Task: estimate the rev-vdW-DF2 result for an ordered monolayer of the thiol C12H26S (R-SH → RS* + H*, R = dodecyl, H* on a surface anion) on bare β-Ga2O3(010) (4.37 molecules per nm², 3 per cell) (remark: this kind of calculation missed its lab check; such changes were mostly too negative; includes a rearrangement of the surface).
Answer: ΔΦ (vacuum level shift, no band bending) -2.12 eV